Computed values

compound; system; functional; remark; result
COOH on Si-terminated Mo5Si3(110); -; rev-vdW-DF2; this method missed its lab check; formation energy taking H2O(g), CH4(g) and H2(g) as reference states 1.13 eV
oxygen interstitial defect in amorphous In-Ga-Zn oxide of metal composition In:Ga:Zn = 5:1:6; where, in charge state 0, a peroxide bond joins an O lying 2.04 Å from Zn and 2.22 Å from In to an O lying 2.36, 2.44 and 2.47 Å from three In atoms, EF at the conduction band bottom, referenced to half the energy of O2; r²SCAN; "a learned potential made the glass; not checked against measurements, and a related check on crystals missed; a single hole may be bound too weakly; one site in one model; includes a lasting rearrangement of the glass"; E_form, charge state -1 0.28 eV
SiHCl2 on Si-terminated tetragonal MoSi2(112) with 19.4 preadsorbed Mo atoms per nm²; simulation cell of 1.24 nm² in the surface plane; r2SCAN+rVV10//rev-vdW-DF2; "the same calculation in rev-vdW-DF2 missed its lab check on clean surfaces; a pose with a barely broken bond is lower; an adsorbed state may be short-lived"; formation energy taking HCl(g), SiH4(g) and H2(g) as reference states -4.62 eV
SiH3 adsorbed on Mo(110) precovered with 2.9 (CH3)3CN per nm²; 1.75 nm² cell; optB88-vdW//rev-vdW-DF2; "the same calculation in rev-vdW-DF2 missed its lab check on clean surfaces; an adsorbed state may be short-lived"; formation energy relative to SiH4(g) and H2(g) -1.77 eV
near-interfacial V_O in an amorphous HfO2/InGaZn4O7 bilayer, both layers amorphous; mixed In/Zn coordination (1 In, 3 Zn), 4.0 Å inside a-InGaZn4O7 from interface 1, EF at the top of the a-InGaZn4O7 valence band, μ set by molecular O2; HISS; "one site in one model; a nearby site is lower; a lower state of another sort isn't counted; not converged with the cell's size; a lower structure may be missing; not checked against measurements"; E_form(q = +2) -2.60 eV
interstitial O in amorphous Ga-Zn oxide (Ga:Zn = 1:5); at a site where it rests at charge 0 as a peroxide ion, with O bonded to Zn at 2.01 Å, Zn at 2.05 Å, Zn at 2.08 Å, and O bonded to Zn at 2.00 Å, Zn at 2.14 Å, Fermi level at the conduction band minimum, against ½O2; HISS; "a learned potential made the glass; not checked against measurements, and a related check on crystals missed; one site in one model; includes a lasting rearrangement of the glass"; E_form, charge state -2 -2.47 eV
interstitial O in amorphous In-Ga oxide (In:Ga = 3:1); at a site where it rests at charge 0 as a peroxide ion, with O bonded to In at 2.09 Å, In at 2.23 Å, and O bonded to In at 2.20 Å, In at 2.22 Å, Fermi level at the conduction band minimum, against ½O2; HSE06; "a learned potential made the glass; not checked against measurements, and a related check on crystals missed; one site in one model"; "E_form, charge state 0 0.98 eV; E_form, charge state -2 0.00 eV"
V_O near the interface of amorphous HfO2 deposited on monolayer WSe2; in a-HfO2, 4.2 Å from interface 2, site bonded to 3 Hf, EF at the monolayer WSe2 VBM, referenced to molecular O2; r2SCAN+rVV10; "one site in one model; not converged with the cell's size; not checked against measurements"; E_form(q = 0) 6.62 eV
atomic O adsorbate on the Si termination of IrSi(011) (b < a < c); -; rev-vdW-DF2; this method missed its lab check; formation energy relative to H2O(g) and H2(g) 0.17 eV
O2 as a molecular interstitial in an amorphous oxide with cation composition In:Ga = 1:2; cavity-adjacent position occupied in the 0 charge state by spin-triplet O2, both O atoms uncoordinated by metal, εF at the CBM, chemical potential taken from O2 gas; DD-PBE0; "a learned potential made the glass; not checked against measurements, and a related check on crystals missed; without dispersion; one site in one model"; "E_form, charge state 0 1.17 eV; E_form, charge state -1 0.23 eV"
C(CH2CH3)CH2CH2CH2CH2 ring adsorbed on Ni/Si-terminated NiSi(111); -; r2SCAN+rVV10//rev-vdW-DF2; the same calculation in rev-vdW-DF2 missed its lab check; formation energy relative to CH4(g) and H2(g) 4.57 eV
gallium substituting for aluminum near the interface of amorphous Al2O3 on amorphous InGaZn4O7; 0.9 Å into the amorphous Al2O3 from interface 1, at a site bonded to 4 O, Fermi level at the VBM of amorphous InGaZn4O7, against α-Ga and fcc Al; HISS; "one site in one model; a hybrid's energy for a metal is a doubtful reference; not checked against measurements"; E_form(q = 0) 2.99 eV
CH* on TiSi2(131) (C54 phase, Si/Ti termination, cell with a < b < c); -; RPBE//rev-vdW-DF2; the same calculation in rev-vdW-DF2 missed its lab check; formation energy relative to CH4(g) and H2(g) 1.21 eV
Mo(HF)NF adsorbed on Mo/N-terminated β-Mo2N(001); -; optB88-vdW//rev-vdW-DF2; "the same calculation in rev-vdW-DF2 missed its lab check; some starts fell apart, so it may be short-lived"; formation energy (reference phases: Mo(s), HF(g), NH3(g), H2(g)) -1.24 eV
interstitial O2 molecule in 10:1:1 amorphous In-Ga-Zn oxide (ratio In:Ga:Zn); at a site beside a void where it rests at charge 0 as a triplet O2 molecule, with O bonded to In at 2.54 Å, and O bonded to Zn at 2.39 Å, Fermi level at the conduction band minimum, against O2 gas; DD-PBE0; "a learned potential made the glass; not checked against measurements, and a related check on crystals missed; without dispersion; one site in one model"; "E_form, charge state 0 1.39 eV; E_form, charge state -1 0.36 eV; E_form, charge state -2 -0.09 eV"
CH3CH(CH3)NC(CH3)N on Al/Co-terminated CoAl(110); -; RPBE//rev-vdW-DF2; the same calculation in rev-vdW-DF2 missed its lab check; formation energy taking CH4(g), NH3(g) and H2(g) as reference states 5.43 eV
Cl_O in amorphous In-Ga-Zn-O (In:Ga:Zn = 2:1:1); O site with Ga, Zn and In neighbors at 1.84, 1.86 and 2.14 Å in the pristine host, Fermi level at the CBM, relative to ½Cl2 and ½O2; HSE06; "a learned potential made the glass; not checked against measurements; one site in one model; includes a lasting rearrangement of the glass"; E_form, charge state +1 1.06 eV
SiN(C(CH3)(NCH3))(CH3)* on Ru(10-15); -; RPBE//rev-vdW-DF2; the same calculation in rev-vdW-DF2 missed its lab check; energy of formation from CH4(g), NH3(g), SiH4(g) and H2(g) 2.27 eV
atomic O adsorbed on Al/Ni-terminated NiAl(110); -; optB88-vdW//rev-vdW-DF2; the same calculation in rev-vdW-DF2 missed its lab check; formation energy relative to H2O(g) and H2(g) -0.96 eV
F_O in amorphous In-Ga-Zn-O (In:Ga:Zn = 5:1:3); original O coordination: 2 Zn at 1.99 and 2.12 Å, 2 In at 2.08 and 2.19 Å, electron chemical potential at the CBM, referred to half a molecule each of F2 and O2; HSE06 (relaxed in HSE06); "a learned potential made the glass; not checked against measurements; one site in one model; may include the glass's own relaxation"; "E_form, charge state +1 -1.00 eV; E_form, charge state -1 0.47 eV"
SiN(CH3)2 on Si-terminated CoSi2(111); -; RPBE//rev-vdW-DF2; the same calculation in rev-vdW-DF2 missed its lab check; energy of formation from CH4(g), NH3(g), SiH4(g) and H2(g) 1.55 eV
interstitial N2 molecule in 1:2:1 amorphous In-Ga-Zn oxide (ratio In:Ga:Zn); located by a void, where at net charge 0 it sits as N2 in molecular form, one N free of metal bonds and the other forming a 2.46 Å Zn–N bond, electron chemical potential at the CBM, referred to gaseous N2; r²SCAN; "a learned potential made the glass; not checked against measurements; without dispersion; one site in one model"; E_form, charge state 0 0.49 eV
an O vacancy near the interface of HfSiO4 on Si(001); 5.7 Å into the amorphous HfSiO4 from interface 2, the lower (001) face of Si against HfSiO4, at a site bonded to 2 Si, Fermi level at the VBM of Si, against O2 molecules; HISS; "one site in one model; not converged with the cell's size; a lower structure may be missing; not checked against measurements"; E_form(q = +2) 5.16 eV
Ti(C6H6)/TiSi(210) (Si termination, lattice parameters b < c < a); -; r2SCAN+rVV10//rev-vdW-DF2; the same calculation in rev-vdW-DF2 missed its lab check; formation energy referenced to solid Ti and gas-phase CH4 and H2 5.87 eV